Crystal	Symmetry	Theory	Remark	FrNa2Cu3P2–FrNa2Li3P2 mixing energy (R-3m endmembers as reference) [meV atom⁻¹]
CuLi2Na2FrP2	C2/m	PET-MAD-S 1.6 (machine-learned potential)	doubtful: the cell and its end members may not have kept one structure	-26.27